Task: estimate the PBEsol result for Ti₁₀Mn₈FeRu (space group I4/mmm).
Answer: formation energy -0.35 eV atom⁻¹

Q: What does PBEsol give for Be₅Fe (space group F-43m) (under uniaxial strain of +3% in the [001] direction)?
A: The total magnetic moment per atom is 0.23 μB per atom.